{"formula": "Ir2SbAsTe2", "sg": "P21", "xc": "LAK", "remark": "doubtful: it includes the strain energy of another functional's geometry", "IrAsTe–IrSbTe mixing energy (Pca21 endmembers as reference) [meV per atom]": 24.25}